Calculated properties

Within non-spin-polarized r2SCAN+rVV10//rev-vdW-DF2, the formation of CH3* and SiF2* from SiF2CH3* on TaSi2(10-12) (remark: the same calculation in rev-vdW-DF2 missed its lab check; these minima needn't be the lowest) is found to have a forward barrier from the local minimum just before the transition state of 0.520 eV and a reverse barrier from the local minimum just after the transition state of 0.651 eV.
Si in place of Al at the 180° domain wall on (10-10) in wurtzite AlN (the zigzag inversion boundary IDB*, at -2% biaxial strain across the polar axis, charge +1, one defect per 92 Å² of wall) was studied in r2SCAN+rVV10, where its shortest bond of Si (at its best place at the wall) equals 1.74 Å, its Bader charge of Si (at its best place at the wall) equals 3.18 e, its shortest bond of Si (in its preferred domain) equals 1.75 Å and its Bader charge of Si (in its preferred domain) equals 3.17 e.